DFT results

## HgZnS2, (110) film, about 8 Å thick (on the ordered crystal's own axes), with Se for the outermost S
N12-SX results
calculated band gap: 2.42 eV

## Ni2Fe3 (space group Pmna), (100)-oriented surface, 6.0 Å thick film
HSE06 hybrid DFT results
remark: doubtful: the cells may be in different spin or electronic states, so their differences needn't come from the stated change
density of states within about 0.2 eV of the Fermi level: 0.457 states/eV per atom
spin polarisation near the Fermi level: -41.53 %
largest spin moment on one atom: 3.222 μB

## ZnNaKO2 (space group C2/c), (001)-oriented surface, 8.9 Å thick film
GGA-PBEsol results
surface energy: 0.48 J/m2

## WTaN2 (space group Cmc21), (110)-oriented surface, 12.2 Å thick film
r2SCAN meta-GGA results
surface energy: 2.29 J/m2

## ordered Sr0.25Ca0.75Cu (space group P3m1), (11-20)-oriented surface, 4.2 Å thick film
r2SCAN meta-GGA results
surface energy: 0.77 J/m2

## Al2PdPt8 (space group C2/m)
EAM (force field) results
volume: 15.0 Å³/atom

## YHf5In8 (space group Cm), middle pair
MS-PBEl results
remark: doubtful: it includes the strain energy of another functional's geometry
interaction energy of the pair (negative for attraction): -0.197 eV

## KAuBr3 (space group C2/m), (100) surface, 21.5 Å film
HISS results
ionization energy: 6.46 eV

## Pd5CrTe (space group P4/mmm), neutral palladium-on-tellurium antisite defect, supercell size: 28 atoms
GGA-PBEsol results
remark: not the ground state
density of states within about 0.4 eV of the Fermi level: 0.876 states/eV per atom
spin polarisation near the Fermi level: 56.96 %
net spin moment of the cell: 11.33 μB
largest spin moment on one atom: 2.921 μB

## beta-strontium carbodiimide, (10-10)-oriented surface, 4.6 Å thick film
HISS results
electron affinity: 1.91 eV

## AlCu6Mg (space group P-6m2)
r2SCAN+SOC results
density of states within about 0.4 eV of the Fermi level: 0.288 states/eV per atom

## Cu5Pd6V (space group Cmmm)
optPBE-vdW results
remark: doubtful: it includes the strain energy of another functional's geometry
energy of formation: -0.15 eV/atom

## elemental rhodium
r2SCAN+rVV10 results
density of states within about 0.4 eV of the Fermi level: 1.335 states/eV per atom

## AlCrZnS4 (space group Imma), neutral chromium-on-aluminum antisite defect, supercell size: 28 atoms
PBEsol+DMFT results
largest lasting moment of a d shell in the paramagnet: 3.124 μB
largest instantaneous moment of a d shell: 3.327 μB

## BiSb3As4Se4 (space group Cm)
HSE06+D3(BJ) results
remark: doubtful: it includes the strain energy of another functional's geometry
energy of mixing from BiAsSe and SbAsSe in the C2/m structure: 3.319 meV/atom

## Zn3Pd8P2 (space group Cmmm)
PET-OMAD-S (machine-learned potential) results
remark: doubtful: it relaxed to a cell whose proportions differ from the given one's by over 8%
shear modulus (Hill average): 43.91 GPa
Young's modulus (Hill average): 120.4 GPa
Poisson's ratio (Hill average): 0.371
longitudinal speed of sound in a polycrystal: 4.726 km/s
transverse speed of sound in a polycrystal: 2.142 km/s
elastic Debye temperature: 292.8 K